With PET-OMat-S (machine-learned potential), we obtain for the (110) Al2SiS surface (I-42d, No. 122) (d_slab = 15.7 Å) a surface energy of 0.7 J/m².

With PBEsol+DMFT, we obtain for Pb substituting for In in InFeF3 (Pm-3m) (1 in 8) a largest lasting moment of a d shell in the paramagnet of 3.918 μB and a largest instantaneous moment of a d shell of 3.929 μB.